HISS gives Ta2Ti3WMo10 (Pmmm) (remark: doubtful: it includes the strain energy of another functional's geometry) an energy of mixing ΔE_mix (reference states: TaW2Mo5 and TaTi2Mo5, both in space group P42/mmc) of -27.20 meV/atom.